Compound	Space group	System	Functional	Remark	Vertical emission energy for radiative capture of an electron by the defect in charge state +5 [eV]	Vertical excitation energy from the VBM to the defect level, initial charge state +5 [eV]
HfO2	Pca21	N on O's site, on the O site with 4 Hf neighbours at a mean 2.18 Å, net spin 0 μB at charge +5 and 1 μB at charge +4, in a metastable form at charge +5	DFT-r2SCAN	it has rearranged away from the named sites; one charge is never the lowest (negative U); an unsure charge correction; one charge would lose its carrier to a band; a lower structure may be missing; such energies were too low in their lab check	4.25	0.69